Task: estimate the LAK on r2SCAN geometries result for a Ga atom (bonded to 4 O; 3.27 Å from the defect) at an O vacancy holding one H (charge +1; as H on metal; the missing O was bonded to 3 In and 1 Zn; nearest metals Zn at 1.8 Å, In at 2.2 Å, In at 2.3 Å, In at 2.5 Å and Zn at 3.0 Å) in amorphous InGaZnO4 (remark: such values missed their lab check; a learned potential made the glass).
Answer: C_Q(⁷¹Ga) -19.7 MHz